Computed values

compound  symmetry  case  method  remark  electron effective mass m* [m₀]
magnesium metavanadate  No. 38  -  PBE+U  doubtful  2.23
Ga2TeSe  No. 164  2D sheet, 1-layer-thick film  PBE+D4  -  0.16
Pb2SeSO6  No. 6  -  LDA  -  0.57
Ag4WO4  No. 139  -  revTPSS  -  0.32
Sc3AlIn2N6  No. 8  -  PBEsol  -  0.49
arsenic triselenide  No. 12  2D sheet, 2-layer  PBE+D3(BJ)  -  0.13
Mg2Cd2HgSSe4  No. 6  -  LDA  -  0.06
Sb4SeTe5  No. 10  2D sheet, 2-layer  r2SCAN+D3(BJ)  -  0.11
MgZnBr4  No. 10  2D sheet, 1-layer-thick film  PBE+D3(BJ)  doubtful  0.51
Zn2PI  No. 160  2D sheet, 1-layer-thick film  PBE+D3(BJ)  -  0.21
GaAlTe2  No. 156  -  PBE+D3(BJ)  -  0.30
CdIn2Se3S  No. 1  -  rSCAN  -  0.16
TlSrI3  No. 63  -  AM05  -  0.48
PtS2  P-3m1  sheet, 4 layers  LDA  -  0.35
BaSrGaVO6  No. 216  -  PBEsol+U  -  1.62
portlandite (CaH2O2)  -  2D sheet, 3-layer  GLLB-SC  -  0.60
Ge2SSe  No. 6  2D sheet, 1-layer-thick film  rev-vdW-DF2  -  0.23
TiGeO4  No. 65  -  PBE  -  0.53
Sn2P2IBr  No. 8  -  rev-vdW-DF2  -  0.36
Al4As3P  No. 215  -  rSCAN  -  0.31
Ga2AlP2As  No. 8  -  PBEsol  doubtful  0.36
Cs4TeSe5  No. 8  -  revPBE  -  0.55
InGaSSe  No. 160  -  PBE+D3(BJ)  -  0.13
Cd4ZnTe5  No. 160  -  PBEsol  -  0.06